crystal, space group, functional, theoretical least direct gap [eV], density [g/cm³], energy above competing phases [meV/atom]
Na2CeO3, No. 15, DFT-HSE06, 4.47, 4.55, -81